First-principles data

| Crystal | Space group | System | Functional | Total magnetic moment per atom [μB/atom] | observed |
|---|---|---|---|---|---|
| InVO₃ | Pnma | (001) slab, thickness t = 7.8 Å | DFT (PBEsol) | 0.27 | - |
| tetragonal rutile vanadium(IV) oxide | - | (100) slab, thickness t = 9.1 Å | DFT (PBE) | 0.33 | - |
| CsTiI2Cl | P4/mmm | - | RPBE | 0.40 | - |
| tantalum(III) nitride | - | (11-20) surface slab, ca. 7 Å thick, outermost tantalum exchanged for vanadium | DFT (LDA) | 0.25 | - |
| manganese monoboride | - | (001) surface slab, ca. 8 Å thick, outermost manganese exchanged for iron | revPBE | 0.93 | - |
| manganese monophosphide | Pnma | (100) slab, thickness t = 7.7 Å | RPBE | 0.93 | - |
| Ti2AgZn | P4/mmm | (110) surface, 8.0 Å film | DFT (PBEsol) | 0.41 | - |
| elemental iron | - | (110) surface slab, ca. 8 Å thick, outermost iron exchanged for cobalt | DFT (PBE) | 2.17 | - |
| Fe₃Ge | Pm-3m | (111) slab, thickness t = 6.3 Å | DFT (LDA) | 1.75 | - |
| ReAg₂Cl₆ | R-3 | isolated sheet, 2L | SCAN | 0.33 | - |
| CsCrAsPTe₇ | P1 | - | DFT (LDA) | 0.27 | - |
| L12 Fe₃Pd | - | - | DFT (r2SCAN) | 2.30 | - |
| nickel | - | - | DFT (r2SCAN) | 0.72 | saturation moment per atom = 0.6 μB (bulk value) |
| europium sulphide | Fm-3m | - | DFT (r2SCAN) | 3.49 | saturation moment per atom = 3.44 μB (rock-salt) |
| Fe₂Pt₃Ni | P2/m | (001) slab, thickness t = 13.2 Å | DFT (PBE) | 1.32 | - |
| chromium silicon tritelluride | R-3 | isolated sheet, 2L | r²SCAN+D3(BJ) | 0.60 | - |